Simulation summary

Crystal & Symmetry & Functional & Bulk modulus [GPa] & measured \\
\hline
tetragonal Fe-Co-Pd compound Fe5Co3Pd2 & P4/mmm, tetragonal & PET-OMat-S (machine-learned potential) & 172 & - \\
hexagonal close-packed Ru & - & AM05 & 354 & bulk modulus 320.8 GPa (300 K) \\
orthorhombic Sr4AuInN2 (strontium gold indium nitride) & Amm2, orthorhombic & SevenNet-l3i5 (machine-learned potential) & 40 & - \\
orthorhombic Al2InN3 (aluminum indium nitride) & Immm, orthorhombic & SevenNet-0+D3(BJ) (machine-learned potential) & 197 & - \\